Computed values

formula	space group	system	theory	remark	result
RbCdGeAs2	P-1, triclinic	(110) surface plane, 12.5 Å thick film	HISS	-	ionization potential 4.14 eV
ErH3O3	P6_3/m, hexagonal	(0001) surface plane, 7.0 Å thick film	PBEsol	not the ground state	net magnetic moment 0.43 μB per atom
CsRb2Na15As6	P31m, trigonal	-	PBEsol	-	highest zone-centre vibration of the computed cell 221.6 cm⁻¹; energy of mixing from RbNa5As2 and CsNa5As2 in the P3m1 structure 1.438 meV/atom
ScGe2TaO8	I-4, tetragonal	Mo_{Ta} defect, 1 out of 4	PBEsol	-	net spin moment of the cell 1 μB; largest spin moment on one atom 0.625 μB
ruthenium diselenide (RuSe2)	C2/m, monoclinic	sheet, 1-layer-thick film	SG4	-	electron affinity 4.19 eV
GdCo2B2C	I4/mmm, tetragonal	(100) surface plane, 3.5 Å thick film	PET-OMat-S (machine-learned potential)	-	surface energy 2.13 J/m²
Cs2CaCd2O4	C2/m, monoclinic	-	DD-RSH-CAM	-	calculated widest gap near the Fermi level 4.038 eV; calculated gap between filled and empty levels 4.038 eV
ordered Ba0.5Sr0.5Te	P4/mmm, tetragonal	Sr_{Ba}^0 defect, relative to the pure elements, supercell of 32 atoms	LDA	doubtful: it includes the strain energy of another functional's geometry	formation energy 0.21 eV
graphite (carbon)	P6_3/mmc, hexagonal	S_{C} defect (site 1 of 2), 1 out of 48	SCAN+rVV10	-	calculated gap between filled and empty levels 0.000 eV
BaMgS2	Pnma, orthorhombic	-	MACE-MPA-0+D3(BJ) (machine-learned potential)	-	formation energy -1.87 eV per atom
Ba2CN2I2	C2/m, monoclinic	(010) surface plane, 7.1 Å thick film	HISS	doubtful: it includes the strain energy of another functional's geometry	surface energy 0.23 J/m²
TiMoTe4	P-3m1, trigonal	Bi_{Te} defect (site 1 of 4), 1 out of 24	rev-vdW-DF2	-	density of states within about 0.4 eV of the Fermi level 0.498 states/eV per atom
ScCuSSe	C2/m, monoclinic	-	PET-OMat-S+D3(BJ) (machine-learned potential)	-	volume 18.7 Å³ per atom
AgAlS2	Pna21	(100) surface, 9.9 Å film	HSE06	-	ionization potential 6.65 eV
Y4Zn3Sn	R-3m, rhombohedral	-	BEEF-vdW	-	density of states within about 0.4 eV of the Fermi level 0.706 states/eV per atom
SrMnSb2	P4/nmm	(100) surface, 6.5 Å film	PBEsol+DMFT	not the ground state	largest lasting moment of a d shell in the paramagnet 3.166 μB; largest instantaneous moment of a d shell 3.398 μB